Computed values

Compound  Symmetry  System  Method  Remark  CBM effective mass [m0]
MoW$_2$S$_5$Se  Cm, No. 8  -  PBE+D3(BJ)  doubtful  0.58
Sb4Se3Te2S  Cm  -  r2SCAN+D4  doubtful: the gap is so narrow that the bands may be inverted  0.20
molybdite (molybdenum trioxide)  -  -  rev-vdW-DF2  -  0.93
Ga2Al2P3N  Fmm2  -  optB88-vdW  doubtful  0.20
boron nitride (BN)  P$\bar{6}$m2, No. 187  -  DFT-PBEsol  -  0.84
TaGaCaSrO$_6$  I$\bar{4}$, No. 82  -  DFT-PBEsol  doubtful  1.96
Bi$_3$Sb$_3$Se$_5$S$_4$  -  2D slab  PBE+D3(BJ)  -  0.14
Zn$_6$Cd$_2$S$_6$TeSe  Pm, No. 6  -  GLLB-SC  -  0.18
LaPbBaPO$_6$  F$\bar{4}$3m, No. 216  -  DFT-PBEsol  doubtful  0.48
GeSb$_2$Se$_4$  R3m, No. 160  -  DFT (LDA)  doubtful: the gap is so narrow that the bands may be inverted  0.14
ZnMgK$_2$F$_6$  Fm$\bar{3}$m, No. 225  -  r2SCAN+D3(BJ)  -  0.53
Zr$_4$Ca$_4$S$_{11}$O  P1, No. 1  -  DFT-PBE  doubtful  0.54
AlSc$_4$YN$_6$  Cm, No. 8  -  DFT-PBE  doubtful: the gap is so narrow that the bands may be inverted  0.26
CsRb3Se6  Cm  -  DFT-PBE  -  0.53
MnP$_2$SnS$_6$  C2, No. 5  2D slab, 2 layers thick  r2SCAN+rVV10  -  0.93
SnZrGe$_2$O$_8$  P$\bar{1}$, No. 2  -  vdW-DF-cx  -  0.29